GaIn<sub>4</sub>Ag<sub>3</sub>Ba<sub>2</sub> [P-4m2] by r²SCAN → N(E) within ~0.4 eV of E<sub>F</sub> 0.519 states/eV per atom
Hf2TiGeO8 [Cmmm], In substituting for Ge, 1 in 4 by MACE-MPA-0+D3(BJ) (machine-learned potential) → energy of substitution 0.9 eV
Rh<sub>3</sub>ZrGe<sub>2</sub>(10-10) surface [P6<sub>3</sub>/mmc], 7.3 Å film by r²SCAN → mean NN distance 2.502 angstrom, slab thickness d between the centres of the outermost atoms 6.005 angstrom, minimum nearest-neighbour distance 2.386 angstrom
1T-HfTe2 [P-3m1], Pb substituting for Hf, 1 in 9 by HSE06+D3(BJ) → energy of substitution 3.4 eV
GaInAu<sub>3</sub>Sb [P2<sub>1</sub>/m] by MACE-MPA-0 (machine-learned potential) → volume 21 Å^3/atom
CrRbSe<sub>2</sub>(11-20) surface [R3m], 7.6 Å film by SCAN+rVV10 → largest local spin magnetic moment μ<sub>spin</sub> 3.208 Bohr magnetons
CuFeO [P4/nmm] by LDA (remark: not the ground state) → N(E) within ~0.2 eV of E<sub>F</sub> 0.723 states/eV per atom, spin polarization ratio near the Fermi energy -43.09 %, largest local spin magnetic moment μ<sub>spin</sub> 2.967 Bohr magnetons
InAl<sub>3</sub>Pt<sub>4</sub>Ta<sub>4</sub> [P-43m] by PBEsol → volume 19 Å^3/atom